Computed values

| Crystal | Symmetry | Functional | Volume [Å³/atom] |
|---|---|---|---|
| Mg3Ta2TiOs6 | #65 | vdW-DF-cx | 15.2 |